* tetragonal tungsten disilicide (I4/mmm, #139), +2.4% [110] uniaxial strain: revPBE lowest zone-centre optic mode frequency (negative when imaginary) 214.6 cm^-1
* Sc<sub>5</sub>Al<sub>2</sub>N<sub>7</sub> (R-3m, #166): PET-OMAD-S+D3(BJ) (machine-learned potential) lowest zone-centre optic mode frequency (negative when imaginary) 94.90 cm^-1
* cubic perovskite lead metastannate: BLYP lowest zone-centre optic mode frequency (negative when imaginary) -115.9 cm^-1
* HfWVC3 (P-3m1), at 10 GPa: MACE-MPA-0 (machine-learned potential) lowest zone-centre optic mode frequency (negative when imaginary) 69.64 cm^-1
* Ag2As2S3Te3 (Cm): MACE-MPA-0 (machine-learned potential) lowest zone-centre optic mode frequency (negative when imaginary) -30.34 cm^-1
* hcp rubidium (P6<sub>3</sub>/mmc, #194): DFT-PBE lowest zone-centre optic mode frequency (negative when imaginary) 17.99 cm^-1
* 2H-CuAlO2 (P63/mmc): DFT (LDA) lowest zone-centre optic mode frequency (negative when imaginary) 76.24 cm^-1
* CdI2-type tin diselenide: revPBE+D3(BJ) lowest zone-centre optic mode frequency (negative when imaginary) 134.7 cm^-1
* ordered Ge<sub>0.25</sub>Si<sub>0.75</sub> (P2/m, #10): Tersoff (force field) lowest zone-centre optic mode frequency (negative when imaginary) 133.3 cm^-1
* GaBNP (P-6m2, #187), (0001) in-plane biaxial strain of +0.5%: PBE+D3(BJ) lowest zone-centre optic mode frequency (negative when imaginary) 25.51 cm^-1
* NaAlGe (F-43m, #216): DFT-r2SCAN lowest zone-centre optic mode frequency (negative when imaginary) 244.3 cm^-1
* ordered Mg<sub>0.25</sub>Zn<sub>0.75</sub>O (P3m1, #156): DFT-PBEsol lowest zone-centre optic mode frequency (negative when imaginary) 70.81 cm^-1
* ordered GaTe<sub>0.5</sub>Se<sub>0.5</sub>, 2D sheet: DFT (LDA) lowest zone-centre optic mode frequency (negative when imaginary) 49.18 cm^-1
* ScCdInO<sub>4</sub> (R3m, #160), under 7.5 GPa pressure: DFT-r2SCAN lowest zone-centre optic mode frequency (negative when imaginary) 51.35 cm^-1
* rhombohedral antimony, under 1.5 GPa pressure: DFT-r2SCAN lowest zone-centre optic mode frequency (negative when imaginary) 100.8 cm^-1
* lutetium tantalate (P2<sub>1</sub>/c, #14): SevenNet-0 (machine-learned potential) lowest zone-centre optic mode frequency (negative when imaginary) 45.51 cm^-1
* In<sub>4</sub>AlAsSb<sub>4</sub> (R-3m, #166): PET-OMAD-S (machine-learned potential) lowest zone-centre optic mode frequency (negative when imaginary) 40.75 cm^-1
* La<sub>2</sub>NP (R-3m, #166), +1% equibiaxial strain in (0001), other strain components zero: DFT-PBE lowest zone-centre optic mode frequency (negative when imaginary) -124.6 cm^-1
* ordered W<sub>0.75</sub>Mo<sub>0.25</sub>O<sub>2</sub> (P-6m2, #187): r2SCAN+rVV10 lowest zone-centre optic mode frequency (negative when imaginary) 17.27 cm^-1
* ZnHfO<sub>3</sub> (R3c, #161): MACE-MPA-0 (machine-learned potential) (remark: doubtful) lowest zone-centre optic mode frequency (negative when imaginary) 42.53 cm^-1
* Hf<sub>4</sub>Al<sub>2</sub>CO (P-3m1, #164): MACE-MPA-0 (machine-learned potential) lowest zone-centre optic mode frequency (negative when imaginary) 53.07 cm^-1
* NiS3 (Pmmm): PET-OMat-S (machine-learned potential) lowest zone-centre optic mode frequency (negative when imaginary) 137.6 cm^-1
* Cs<sub>2</sub>CuInI<sub>6</sub> (Fm-3m, #225), under 2 GPa pressure: DFT-PBE lowest zone-centre optic mode frequency (negative when imaginary) 12.83 cm^-1
* MgCd<sub>3</sub>Zn<sub>4</sub>O<sub>8</sub> (P3m1, #156): MACE-MPA-0 (machine-learned potential) lowest zone-centre optic mode frequency (negative when imaginary) 52.76 cm^-1